Calculated properties

## OsAl2(001) [I4/mmm] grown on tin dioxide (100) [P4_2/mnm]
r2SCAN+rVV10 results
work of separation: 3.37 J/m²
shortest distance across: 1.79 Å
interface dipole: -2.37 eV

## CF on WSSe
HSE06 with r2SCAN's spin-orbit shift results
theoretical lower sheet's gap: 1.90 eV
theoretical upper sheet's gap: 4.91 eV

## RbLaO2(10-14) [R-3m]/copper gallium diselenide (110) [I-42d] interface
r2SCAN+rVV10 with HSE06 band edges results
valence offset (film less substrate): -1.12 eV
conduction offset (film less substrate): 2.26 eV

## calcium oxide (100) [Fm-3m]/barium telluride (100) [Fm-3m] interface, coincidence cell 2
r2SCAN+rVV10 with HSE06 band edges results
valence offset (film less substrate): -1.19 eV
conduction offset (film less substrate): 2.07 eV

## amorphous Nb0.6Si0.4O2.3 on 4H-SiC
r2SCAN with hybrid band edges results
remark: a learned potential made the glass
hole barrier: 2.66 eV

## SrHg(100) [Pm-3m] grown on strontium peroxide (001) [I4/mmm]
r2SCAN+rVV10 results
remark: this method failed a lab check: work of separation
work of separation: 3.77 J/m²

## HfTi4N4 (I4/m)
r2SCAN meta-GGA results
density: 7.18 g/cm³
energy above competing phases: 47 meV/atom
cohesive energy: 6.68 eV/atom
states at Fermi level: 0.48 per eV per atom

## CrB-type VB
r2SCAN+rVV10 results
density: 5.74 g/cm³
energy above competing phases: -56 meV/atom
cohesive energy: 6.52 eV/atom
states at Fermi level: 0.28 per eV per atom
experimental value: density = 5.62 g/cm³ (X-ray density)

## P4/mbm YB4(100) on R3m Sb2TeSe2(0001)
r2SCAN+rVV10 results
shortest distance across: 2.24 Å
interface dipole: -1.09 eV

## interface between CuPd(110) and corundum-type alumina(11−20)
r2SCAN+rVV10 with HSE06 band edges results
electron barrier: 3.49 eV

## Ti2AlN(0001) [P6_3/mmc] grown on ruthenium(10-10) [P6_3/mmc], coincidence cell 4
r2SCAN+rVV10 results
work of separation: 6.25 J/m²
shortest distance across: 2.53 Å
contact potential: -0.0109 eV

## niobium(110) [Im-3m]/Bi2GeTe4(0001) [R-3m]
r2SCAN+rVV10 with HSE06 band edges results
remark: this method failed a lab check: a barrier's change between two metals on one substrate
hole barrier: 0.763 eV

## magnesium(0001) [P6_3/mmc]/SrSi6N8(010) [Imm2]
r2SCAN+rVV10 with HSE06 band edges results
remark: this method failed a lab check: a barrier's change between two metals on one substrate
electron barrier: 2.06 eV
hole barrier: 2.38 eV

## zirconium(0001) [P6_3/mmc] grown on lanthanum chromite (110) [Pnma]
r2SCAN+rVV10 results
remark: this method failed a lab check: work of separation
work of separation: 2.72 J/m²

## copper germanium selenide (010) [Cc]/cadmium fluoride (110) [Fm-3m] interface
r2SCAN+rVV10 with HSE06 band edges results
valence offset (film less substrate): 4.55 eV
conduction offset (film less substrate): -0.196 eV

## Fm-3m Au(111) on Fm-3m Rb2SnCl6(111), fit 2
r2SCAN+rVV10 results
shortest distance across: 3.26 Å
interface dipole: 0.685 eV

## monolayer HfSe2 on Nb(110)
r2SCAN+rVV10 with HSE06 band edges results
remark: this method failed a lab check: a barrier's change between two contacts, against spectra
electron barrier: 0.184 eV
hole barrier: 0.952 eV

## Mg2CdO3 (P-3m1)
r2SCAN meta-GGA results
bulk modulus: 158 GPa

## Fm-3m Pt(100) on Cmcm SnSe(010)
r2SCAN+rVV10 results
shortest distance across: 2.51 Å
interface dipole: 1.76 eV

## Ti5Te4(100) [I4/m] grown on Pd2B(101) [Pnnm]
r2SCAN+rVV10 results
work of separation: 1.07 J/m²
shortest distance across: 2.44 Å
contact potential: -1.39 eV

## indium(101) [I4/mmm] grown on ScAl3N4(010) [Cm] [wurtzite (11-20)]
r2SCAN+rVV10 results
remark: this method failed a lab check: work of separation
work of separation: 0.963 J/m²

## molybdenum phosphide (10-10) [P-6m2] grown on niobium nitride (100) [Fm-3m]
r2SCAN+rVV10 results
work of separation: 3.27 J/m²
shortest distance across: 2.50 Å
contact potential: 2.11 eV

## P41212 Ti5Si4(101) on I4/mmm Ba2ZrS4(001), fit 2
r2SCAN+rVV10 results
shortest distance across: 2.41 Å
interface dipole: 2.03 eV

## Ni3Sn4(100) [C2/m] grown on ZrIr3(100) [Pm-3m], coincidence cell 2
r2SCAN+rVV10 results
work of separation: 4.07 J/m²
shortest distance across: 2.45 Å
contact potential: -0.657 eV